First-principles data

Compound & Case & Theory & Remark & Result \\
\hline
V_O with 2 added H near the a-HfO2/a-InGa3Zn2O8 interface & 1.0 Å into the a-HfO2 from interface 1 & TASK & one site in one model; the passivant doesn't stay bonded at the defect; includes a wider rearrangement of the stack; the same calculation in HSE06 missed its lab check & ε(+4/+2) − E_VBM, a-InGa3Zn2O8 1.87 eV \\
V_O with 2 added H near the a-Al2O3/a-InGa3Zn2O8 interface & 1.1 Å into the a-InGa3Zn2O8 from interface 1 & r2SCAN meta-GGA & one site in one model; one charge is only metastable; the glass itself may hold the carrier; includes a wider rearrangement of the stack; the same calculation in HSE06 missed its lab check & ε(+2/0) − E_VBM, a-InGa3Zn2O8 2.57 eV \\